Calculated properties

L21 Co2FeSi, neutral Si_{Fe} center, 32-atom cell, from the pure elements
functional: PET-OMat-S (machine-learned potential)
formation energy E_f: -0.5 eV

LiZnN (F-43m), (110) surface, 5.2 Å film
functional: DFT (PBE)
γ_surf: 1.1 J/m^2

ordered Cd0.5Mg0.5S (11-20) surface (No. 156), 4.1 Å film
functional: HSE06@PBE
calculated lowest direct bandgap: 3.912 eV

ordered In0.5Al0.5Sb (11-20) surface (No. 160), 6.8 Å film
functional: revTPSS
remark: doubtful: it includes the strain energy of another functional's geometry
γ_surf: 0.5 J/m^2